First-principles data

r²SCAN run on GaN (P63mc) at a doping level of 1.2×10²¹ cm⁻³ (2.78% substitution of N by F), periodic array of neutral dopants, at the undoped r2SCAN lattice, second-lowest competing form, site symmetry m (remark: not checked against measurements) finished: energy relative to the preferred form with site symmetry m = 0.08 eV, mean nearest-neighbour distance of fluorine = 2.195 Å, smallest interatomic separation between F and its nearest neighbors (NN) = 1.901 Å, maximum nearest-neighbor (NN) distance d_max of F = 2.480 Å, displacement of the F atom from its ideal lattice site = 0.86 Å
r²SCAN run on substitutionally Ta-doped MgZnO₂ (Pmc21, 6.25% of Zn sites, 1.3×10²¹ cm⁻³), ordered alloy, periodic array of neutral dopants, at the undoped r2SCAN lattice, lowest competing form, site symmetry m (remark: not checked against measurements) finished: energy relative to the preferred form with site symmetry m = 0.09 eV, mean nearest-neighbour distance of tantalum = 1.982 Å, smallest interatomic separation between Ta and its nearest neighbors (NN) = 1.947 Å, maximum nearest-neighbor (NN) distance d_max of Ta = 2.087 Å, displacement of the Ta atom from its ideal lattice site = 0.26 Å, magnetic moment per impurity atom = 0.99 Bohr magnetons